Calculated properties

Task: estimate the DFT (PBE) result for Si2CGe (R3m, rhombohedral).
Answer: density of states within about 0.2 eV of the Fermi level 0.226 states/eV per atom

Task: estimate the HSE06+D3(BJ) result for ordered In0.25Ga0.75Se (P3m1, trigonal) (-2.4% axial strain in the [11-20] direction).
Answer: calculated band gap 1.58 eV

Task: estimate the PET-OMat-S (machine-learned potential) result for AgAuS (Fddd, orthorhombic).
Answer: volume 21.6 Å³/atom

Task: estimate the RPBE result for VTiCN (R3m, rhombohedral) (-1% axial strain in the [1-100] direction).
Answer: density of states within about 0.2 eV of the Fermi level 0.405 states/eV per atom and mean Fermi velocity 4.399 10⁵ m/s

Q: What does MACE-MPA-0 (machine-learned potential) give for PbGeO3 (R32)?
A: The shear modulus (Hill average) is 36.46 GPa, the Young's modulus (Hill average) is 99.74 GPa, the elastic constant C11 is 177.2 GPa, the elastic constant C12 is 111.3 GPa, the elastic constant C13 is 90.77 GPa and the elastic constant C33 is 191.3 GPa.

Task: estimate the DFT (PBEsol) result for InGaAl2O6 (R3, rhombohedral) (ε_biax = -2.4% in the (0001) plane).
Answer: energy relative to the unstrained cell 18.57 meV/atom and mean in-plane stress, positive in tension -12.68 GPa

Task: estimate the r2SCAN meta-GGA result for SnS (Fm-3m) (on the lattice of GeS) (remark: doubtful).
Answer: elastic constant C44 2.77 GPa

Q: What does revPBE give for Nb3Mo3Al2 (R32, rhombohedral) (ε_biax = -1% in the (0001) plane)?
A: The density of states within about 0.2 eV of the Fermi level is 1.009 states/eV per atom, the energy relative to the unstrained cell is 3.171 meV/atom and the mean in-plane stress, positive in tension is -2.971 GPa.